r²SCAN ΔSCF on r²SCAN+rVV10 geometries predicts that a C atom (in C5MoO5; bonded to O and Mo; one of 2 alike) of reacted Mo(CO)6 (split into C5MoO5 (on Co) and CO (on Co)) on adsorbate-free Co (0001) facet (coverage 1.19 per nm²) (remark: its lab check passed, but had no case like this; other products may be lower) has a BE(C 1s) relative to the Fermi edge with single-line experimental calibration of 285.86 eV.
r²SCAN+rVV10 predicts that free-standing hexagonal BN monolayer with one N atom replaced by Al (remark: the same atoms are lower as another defect; depends on the cell's size; not checked against measurements) has a formation energy when neutral (from fcc Al and N2 gas) of 9.36 eV.
PBEsol on r²SCAN geometries gives Sr_i in amorphous SiO2 (mean over cells' lowest sites) (remark: not checked against measurements; a learned potential made the glass) a transition level ε(0/+2) measured from the VBM of 3.65 eV.
RPBE//rev-vdW-DF2 gives CH2OH_ads on ruthenium (0001) (remark: the same calculation in rev-vdW-DF2 missed its lab check) a formation energy relative to CH4(g), H2O(g) and H2(g) of 1.71 eV.
rev-vdW-DF2 predicts that the reaction SiH2I* → SiH2* + I* on Si-terminated hexagonal MoSi2(10-11) has a Si-I bond length in the transition state (breaking bond) of 3.17 Å, an abs(ν_imag) at the TS, rigid slab of 55 1/cm, a net atomic Bader charges summed over the adsorbate in the transition state of -0.27 e and a ZPE correction to the forward barrier of 0.01 eV.
r²SCAN+rVV10 gives an isolated Mo adatom on Cu(111) covered with 0.25 ML of Cl (remark: this method missed its lab check on metal adatoms; functionals disagree on its spin; the added element's arrangement is assumed; one such structure, met by chance) an adsorption energy from the free atom, once it has entered or rearranged the surface of -4.451 eV.
harmonic transition-state theory on r²SCAN+rVV10//rev-vdW-DF2 predicts that H2* + Cl* → HCl* + H* on an Al/Ir-terminated IrAl(110) slab (remark: the same calculation in rev-vdW-DF2 missed its lab check on barriers; only an estimate, as no saddle converged) has a log10 of the forward rate constant in site⁻¹ s⁻¹ at 200 °C and unit coverages of -3.8, a log10 of the forward rate constant in site⁻¹ s⁻¹ at 300 °C and unit coverages of -1.5, a log10 of the forward rate constant in site⁻¹ s⁻¹ at 400 °C and unit coverages of 0.2 and a log10 of the reverse reaction rate per site in s⁻¹ at unit coverages and 300 °C of 1.3.
rev-vdW-DF2 predicts that one Pd atom on free-standing monolayer 1H-NbS2 with one S vacancy in the upper face (remark: the same calculation in r2SCAN+rVV10 missed its lab check) has a depth of the deepest binding site below the free-atom energy (positive if bound) of 3.68 eV, an energy of the transition state for crossing the sheet, with the free atom as zero of -1.74 eV, an energy at the most stable site relative to bulk Pd of 0.34 eV, an energy relative to bulk Pd at the transition state for passing through of 2.28 eV, a most favorable site energy, adatom on the perfect sheet as reference of -0.37 eV and an energy at the top of the pass-through path measured from the adatom state on the pristine monolayer of 1.57 eV.
r²SCAN+rVV10 gives one rhenium atom on an unsupported 1H-WSe2 monolayer with a pair of selenium vacancies stacked directly above one another in the two faces (where it lands) a net Bader charge of Re of -0.30 e, a Hirshfeld moment on Re of 0.57 μB, a total spin magnetic moment of 1 μB and a nearest-neighbor Re–W distance of 2.39 Å.
DFT-r2SCAN predicts that fluorine on the oxygen site paired with an oxygen vacancy in rutile germanium(IV) oxide [P4_2/mnm] (charge +1, atom: Ge with 4 O at 1.85 to 1.93 Å and 1 F at 2.09 Å, 1.7 Å from the defect) has a QTAIM atomic charge of Ge in the ground state of 1.98 e and a Δq_Bader(Ge) relative to the pristine bulk of -0.60 e.
r²SCAN on HSE06 geometries gives titanium on the silicon site paired with a nitrogen vacancy in β-trisilicon tetranitride (charge -2, spin 1/2, on the N site with 3 Si at a mean 1.74 Å, about Cs symmetry, nucleus: Si with 4 N at 1.68 to 1.75 Å, 3.29 Å from the atom with the most spin) a N↑ − N↓ in the atom's Voronoi cell of 0.006 electrons.
scalar-relativistic r²SCAN gives a pair of neutral V and Tc atoms in vacuum (lowest electronic state found) an energy gap between the two lowest electronic configurations found at 1.2 Å of 0.86 eV, an energy gap between the two lowest electronic configurations found at 1.3 Å of 0.80 eV, an energy gap between the two lowest electronic configurations found at 1.4 Å of 0.85 eV and an energy gap between the two lowest electronic configurations found at 1.5 Å of 0.97 eV.
DD-PBE0 on HSE06 geometries gives nitrogen on the oxygen site paired with the hydrogen interstitial in α-quartz silicon(IV) oxide [P3_221] (charge +1, spin 1/2, about C1 symmetry, nucleus: H with 1 N at 1.03 Å, part of the defect, 1.03 Å from the atom with the most spin) an A_iso(¹H) of -65.7 MHz, an axial component b of the ¹H hyperfine tensor (with A∥ = a + 2b) of 29.6 MHz and a N↑ − N↓ in the atom's Voronoi cell of 0.051 electrons.
DFT-PBEsol predicts that a single Ru adatom on Ta(110) covered by one pseudomorphic W layer (remark: not checked against measurements; the added element's arrangement is assumed) has a ΔE_hop, easy direction of 0.851 eV.
r²SCAN+rVV10 predicts that single Cs atom on freestanding monolayer h-BN with a tetravacancy (one N and its three nearest neighbours missing) (where it lands, in a periodic sheet of 68 atoms) has a highest occupied level relative to vacuum on the atom side of -5.18 eV and an E_LUMO vs. vacuum level on the side with the atom of -4.74 eV.
ωB97X-D3(BJ) predicts that gaseous Ta(tBu)Cl4⁻ (doublet, anion of: (tert-butyl)tetrachlorotantalum) has a zero-point energy of 3.418 eV.
r²SCAN+rVV10 predicts that the reaction Si-N + HF → Si-F + H-N of one molecule with one Si-N bond in amorphous SiCN:H with a hydrogen content of 39 at.% (simulation cell Si36N22C28H54) (at one 1.77 Å bond picked for a low transition state, with the attacked Si bonded to 1 H and 3 N, and the leaving N to 1 H and 2 Si at angles of 114° and 126° to the bond) (remark: this method missed its lab check on reaction energies; the glass is a bond-switching model) has a reaction Gibbs energy at 25 °C and 1 bar partial pressure of each gas of -0.62 eV, a reaction Gibbs energy at 400 °C and 1 bar partial pressure of each gas of -0.07 eV and a reaction Gibbs energy at 900 °C and 1 bar partial pressure of each gas of 0.65 eV.
r²SCAN+rVV10 gives the reaction HfCl4 → HfCl3* + Cl* (opening one of the surface's Si-Si bonds) on Cl/Si(100)-(2×1) at one Cl per dimer atom (1.18 nm² cell) (remark: this method missed its lab check on barriers; a higher saddle may lie on the way; a lower path may exist; the saddle covers only part of the step) an activation barrier from the adsorbed state of 2.34 eV and a TS energy relative to separated reactants of 2.00 eV.
DD-r²SCAN predicts that ruthenium on the zinc site in zinc monoxide (ZnO) (in its lowest form at each charge) (remark: not checked against measurements) has a transition level ε(0/+1) measured from the VBM of 2.67 eV, a ∂(ε(+1/0) − E_VBM)/∂P of -9 meV/GPa and a pressure derivative of the (+1/0) level depth below the conduction-band minimum of 25 meV/GPa.
rev-vdW-DF2 predicts that the band of the O-H stretch of OH bonded to Hf (one mode per cell) on amorphous HfO2 with 6.7 OH per nm² (1.2 nm² cell) (remark: such values missed their lab check in r2SCAN+rVV10; one small patch, and a learned potential made the glass) has a harmonic frequency ω of 3721 1/cm.
DFT-PBEsol gives Ruddlesden-Popper Sr3Ti2O7 with 2 La for Sr and 2 Na for Sr in 2 formula units (lowest arrangement found, stress-free, space group Cc, the ideal Ruddlesden-Popper cell's axes a ≤ b) (remark: the same calculation in PBEsol on the r2SCAN+rVV10 structure missed its lab check) an electronic contribution to the permittivity along a of 5.37, an electronic dielectric constant ε∞ along b of 5.37 and an ε∞ (E ∥ c) of 4.76.
DFT-r2SCAN gives N_O in amorphous In-Ga-Zn-O (In:Ga:Zn = 1:2:1) (at an O site originally bonded to Zn at 1.99 Å, In at 2.16 Å, Ga at 2.18 Å, In at 2.23 Å) (remark: a learned potential made the glass; not checked against measurements, and a related check on crystals missed; one site in one model) a reaction energy for filling the oxygen vacancy with ½N2 (charge state 0 → -1, Fermi level at the CBM, negative if favorable) of 0.41 eV and a reaction energy for filling the oxygen vacancy with ½N2 (charge state +2 → -1, Fermi level at the CBM, negative if favorable) of 0.06 eV.
PBE0-D3(BJ)//ωB97X-D3(BJ) gives gaseous CHClI2 (name: chlorodiiodomethane) (remark: not checked against measurements; not a one-electron transition, so may not be a spectrum's first strong band) a vertical photodetachment energy of the anion (loosely associated fragments) of 3.32 eV.
HSE06 on r²SCAN geometries predicts that an O atom (bonded to 1 In, 2 Ga and 1 Zn; 2.74 Å from the defect) at an O vacancy (charge +2; the missing O was bonded to 2 In and 2 Ga; nearest metals Ga at 2.2 Å, In at 2.3 Å, Ga at 2.3 Å, In at 2.7 Å and Zn at 3.0 Å) in amorphous InGaZnO4 (remark: such values missed their lab check; a learned potential made the glass; includes a lasting rearrangement of the glass) has a NQCC C_Q for ¹⁷O of -3.48 MHz.
DFT-HSE06 gives Zn migration by the interstitial mechanism in 3C-SiC [F-43m] (path: the lowest for long-range travel, charge +2) (remark: not checked against measurements) a barrier height for migration of 1.91 eV, a migration volume (positive if pressure raises the barrier) of 1.1 Å^3, a strain derivative of the migration barrier for biaxial strain in the (001) plane (tensile positive) of -22 meV/%, a smallest signed change in migration barrier per unit tensile strain over all orientations, uniaxial stress along [110] of -55 meV/% and a highest change in migration barrier per unit tensile strain over all orientations, uniaxial stress along [110] of 32 meV/%.
ωB97M-V/SMD//B3LYP-D4 predicts that the second transition state in the aqueous cleavage of the Si-Si bond of Si(SiH3)F2-SiH3 (a cluster model of silicon) by H3PO4 (3 further explicit waters, etchant at 1 mol/L, associative path; at this point: Si-Si breaks and 2 H transfers) has a bond order (Wiberg) of the Si–Si linkage to the departing fragment of 0.32, a partial charge on the central Si from IAO population analysis of 1.49 e and a partial charge on the leaving silicon from intrinsic atomic orbital analysis of -0.12 e.
DFT-r2SCAN predicts that an oxygen vacancy paired with the hydrogen interstitial in monoclinic gallium sesquioxide (on the O site with 3 Ga neighbours at a mean 1.91 Å, net spin 1 μB at charge +2 and 0 μB at charge +1, in a metastable form at charge +1) (remark: one charge is never the lowest (negative U); the pair isn't bound at some charges; the host also self-traps holes; from an extrapolated curve; such barriers missed their lab check, and real ones can be far lower) has a classical hole capture barrier at charge +1 from the configuration coordinate diagram of 0.00 eV.
r²SCAN+rVV10 gives a stack of α-In2Se3 (fourfold side up), α-In2Se3 (fourfold side down) and α-In2Se3 (fourfold side down) (bottom to top) in AcBbA CbBaC AbBcA stacking (sites lettered from the bottom, anions in capitals) (remark: not checked against measurements; rough, as the gap is nearly or fully closed) a binding energy per interface between layers of 15.56 meV Å⁻², a potential step ΔV (upper minus lower vacuum) of -844.0 mV and an OOP 2D polarization (positive when pointing up) of -7.473 pC/m.
r²SCAN+rVV10//rev-vdW-DF2 gives SiI2OCH(CH2N(CH3)2)(CH3)/δ-Ni2Si(100) (Ni-terminated, cell axes b < a < c) (remark: the same calculation in rev-vdW-DF2 missed its lab check) a formation energy (against CH4(g), NH3(g), H2O(g), SiH4(g), HI(g) and H2(g)) of -1.18 eV.
harmonic transition-state theory on RPBE//rev-vdW-DF2 predicts that the reaction CH3C(CH2)NC* → CH3C(CH)NC* + H* on Ni/Si-terminated NiSi(111) (remark: the surface itself rearranges; the barrier may be far too high, as the path may not begin at the reactant's lowest pose) has a log10 k_fwd (s⁻¹) at 200 °C of -1.0, a log10 k_fwd (s⁻¹) at 300 °C of 1.6, a log10 k_fwd (s⁻¹) at 400 °C of 3.4 and a log10 of the reverse reaction rate per site in s⁻¹ at unit coverages and 300 °C of 1.3.
CCSD(T)//ωB97X-D3(BJ) predicts that the gas-phase ion-pair formation e⁻ + AsH2(SiMe3) → AsH2⁻ + SiMe3⁺ + e⁻ (remark: not checked against measurements) has a reaction threshold energy from thermochemistry at 0 K of 7.96 eV.
PBEsol + transition-state theory with r²SCAN vibrations gives a silicon vacancy in ditantalum silicide (Ta2Si) [I4/mcm] (remark: the same calculation in r2SCAN missed its lab check on diffusion in compounds) a log10(D_defect,c / cm² s⁻¹) at 300 °C of -14.6.